Computed values

With HSE06 hybrid DFT, we obtain for an As–C defect pair (As_{Si}–C_{i}) in 4H-silicon carbide a transition level above valence band (+3/+2) of 0.37 eV, a transition level below conduction band (+3/+2) of 2.77 eV, a transition level above valence band (+2/+1) of 0.88 eV, a transition level below conduction band (+2/+1) of 2.26 eV, a transition level above valence band (+1/0) of 1.77 eV and a transition level below conduction band (+1/0) of 1.37 eV.
With HSE06 hybrid DFT, we obtain for Li-site Mn (MnLi) in monoclinic LiBa2ReN4 (P21/m) (remark: further charges may be stable) a transition level above valence band (+2/+1) of 0.07 eV and a transition level below conduction band (+2/+1) of 2.75 eV.
Calculations on the F vacancy (VF) in alpha-potassium bifluoride with r²SCAN with HSE06 band edges yield a transition level above valence band (+1/-1) of 6.77 eV and a transition level below conduction band (+1/-1) of 2.62 eV.
Calculations on a Na–vacancy defect pair (NaMg–VMg) in cubic magnesium oxide (MgO) (Fm-3m) with HSE06 hybrid DFT yield a transition level above valence band (+1/0) of 0.31 eV, a transition level below conduction band (+1/0) of 6.23 eV, a transition level above valence band (0/-1) of 0.66 eV, a transition level below conduction band (0/-1) of 5.88 eV, a transition level above valence band (-1/-2) of 1.35 eV and a transition level below conduction band (-1/-2) of 5.19 eV.
With r²SCAN with HSE06 band edges, we obtain for Si-site Cr (CrSi) in alpha-silicon nitride (direct coordinates 0.08 0.51 0, Wyckoff symbol 6c) a transition level above valence band (-1/-2) of 4.86 eV and a transition level below conduction band (-1/-2) of 1.27 eV.
With HSE06 hybrid DFT, we obtain for Zn-site Li (LiZn) in cubic zinc telluride a transition level above valence band (0/-1) of 0.07 eV and a transition level below conduction band (0/-1) of 2.25 eV. Measurements on ZnTe (F-43m) find a defect level above the valence band of 60.5 meV (for Li, acceptor).
With HSE06 hybrid DFT, we obtain for S-site N (NS) in wurtzite-stannite Ag2ZnSiS4 (position 2a, x/a = 0, y/b = 0.65, z/c = 0.32) a transition level above valence band (0/-1) of 0.59 eV and a transition level below conduction band (0/-1) of 1.95 eV.
With HSE06 hybrid DFT, we obtain for Ca-site Tm (TmCa) in tetragonal CaAl2Te4 (P4/nbm) (remark: further charges may be stable; 4f levels left out) a transition level above valence band (+1/0) of 1.95 eV and a transition level below conduction band (+1/0) of 0.03 eV.